Calculated properties

At the r2SCAN level, tetragonal PdO [P42/mmc] (+2% uniaxial strain along [001]) shows an E_strain of 3.224 meV per atom and an axial stress under uniaxial loading (tensile positive) of 4.154 GPa. According to r2SCAN, Sc₃CoAl₄ [Im3̄m] (remark: doubtful: the cell and its end members may not have kept one structure) has a mixing enthalpy with respect to Pm3̄m ScAl and Pm3̄m CoAl of 247.7 meV per atom.